* a-Si0.54Y0.4B0.06O0.979N0.527: r²SCAN (remark: a learned potential made the glass) static dielectric constant 11.5
* a-Ge25Te25Se25S25 (at.%): r²SCAN (remark: a learned potential made the glass) static dielectric constant 12.1
* a-(TiO2)0.575(Ta2O5)0.149(ZrO2)0.276: r²SCAN (remark: a learned potential made the glass) static dielectric constant 24.4
* amorphous Si oxynitride with 64% N: r²SCAN (remark: a learned potential made the glass) static dielectric constant 7.00
* a-(GeO2)0.44(HfO2)0.25(PbO)0.2(SiO2)0.11: r2SCAN+rVV10 (remark: a learned potential made the glass) ρ 6.029 g/cm³, Young's modulus 61.1 GPa, average cation coordination 4.87, mean bond length 2.029 angstrom, ΔE_form -2.35 eV/atom
* a-Ag18As20S62: r2SCAN with HSE06's shift (remark: a learned potential made the glass; this method failed a lab check: Tauc gap, between like materials) theoretical optical band gap E_g from the Tauc plot 1.55 eV
* a-(BaO)0.25(PbO)0.25(TeO2)0.5: r²SCAN (remark: a learned potential made the glass) static dielectric constant 16.0
* a-(SnO2)0.81(In2O3)0.19: r²SCAN (remark: a learned potential made the glass) static dielectric constant 15.8
* amorphous Zr53Ti47 oxide: r²SCAN (remark: a learned potential made the glass) static dielectric constant 26.3
* Ni40W30B20P10 amorphous alloy (at.%): r²SCAN (remark: a learned potential made the glass) ρ 12.14 g/cm³, average coordination number Z 11.5, mean bond length 2.508 angstrom, ΔE_form -0.0784 eV/atom
* amorphous H46B35Si10O9 at 1.782 g/cm³: r2SCAN+rVV10 (remark: a learned potential made the glass) Young's modulus 68.4 GPa, average coordination number Z 4.66, mean bond length 1.757 angstrom, ΔE_form -0.310 eV/atom, p 6.3 GPa
* a-Si0.56Al0.23B0.21O0.89N0.593: r2SCAN+rVV10 (remark: a learned potential made the glass) ρ 2.736 g/cm³, Young's modulus 149 GPa, average cation coordination 3.86, mean bond length 1.681 angstrom, ΔE_form -2.11 eV/atom